| compound | space group | system | theory | remark | result |
|---|---|---|---|---|---|
| SrAu2SnSe4 | I222 | (010) surface, 11.8 Å film | DFT-r2SCAN | - | nearest-neighbor distance averaged over all atoms 2.546 Å; film thickness (nucleus to nucleus) 10.97 Å; smallest interatomic separation 2.437 Å |
| weberite-type MgAg$_2$InF$_7$ | - | Ti dopant on an In site, on 1 of 4 sublattice sites | DFT-PBEsol | doubtful | substitution energy -3.67 eV |
| CrAl8 | I4/mmm | (001) surface, 3.9 Å film | r2SCAN+SOC | - | computed E$_g$ 0.00 eV |
| CaIrSn | P$\bar{6}$2m | (10$\bar{1}$0) slab, 18.6 Å thick film | r2SCAN+SOC | - | specific surface energy 1.16 J/m² |
| InGa2AsSb2 | P3m1 | Sn substituting for Sb (next to 1 Ga and 3 In), 1 in 8 | DFT-r2SCAN | - | unit cell dimension a 4.302 Å; lattice parameter c 10.78 Å; average distance from the impurity site to the 4 nearest atoms 2.713 Å; per-atom volume change ΔV/V$_0$ -0.444 % |
| TaWMo$_3$ | I4mm | vanadium dopant on a Ta site, with 20% vanadium | vdW-DF2 | - | D(E) averaged from about 0.4 eV below to about 0.4 eV above E$_F$ 0.491 states/eV per atom |
| HfCoAs | Pnma | (1 0 0) slab, 9.6 Å thick film | DFT-HSE06 | - | work function 4.46 eV |
| VNi$_{14}$Ga | P4/mmm | - | DFT-r2SCAN | doubtful | unit cell dimension a 4.961 Å; lattice parameter c 6.994 Å |
| Zr$_3$Ni | Cmcm | Zn dopant on a Ni site, on 1 of 6 sublattice sites | DFT-HSE06 | doubtful: it includes the strain energy of another functional's geometry | substitution energy 0.79 eV |
| In$_3$NAsSb | Imm2 | Cd dopant on an In site (site 1 of 3), on 1 of 15 sublattice sites | DFT-r2SCAN | - | substitution energy -0.02 eV |
| Zr$_5$Sn$_4$ | P6$_3$/mcm | Pb dopant on a Sn site (8-fold site), with 6.25% lead | optB88-vdW | - | D(E) averaged from about 0.4 eV below to about 0.4 eV above E$_F$ 0.619 states/eV per atom |
| L12 AuCu$_3$ | Pm$\bar{3}$m | Re dopant on an Au site, on 1 of 8 sublattice sites | DFT-r2SCAN | - | D(E) averaged from about 0.4 eV below to about 0.4 eV above E$_F$ 0.349 states/eV per atom |
| BaCoF$_6$ | R$\bar{3}$m | neutral missing Ba atom, 32-atom supercell | DFT-r2SCAN | - | net spin magnetisation per cell 18 μ_B; max. atomic spin moment m$_s$ 3.232 μ_B |
| Mg$_3$Zr | P4/mmm | neutral missing Zr atom, 48-atom supercell | SOGGA | - | D(E) averaged from about 0.4 eV below to about 0.4 eV above E$_F$ 0.647 states/eV per atom |
| RhCo$_4$Al$_5$ | P4/mmm | - | DFT-r2SCAN | - | unit cell dimension a 2.861 Å; lattice parameter c 14.26 Å; crystal density 6.737 g cm⁻³; nearest-neighbor distance averaged over all atoms 2.465 Å; smallest interatomic separation 2.453 Å |
| LaY$_3$Ag$_2$ | P4/mmm | - | MACE-MPA-0 (machine-learned potential) | - | bulk modulus 43 GPa |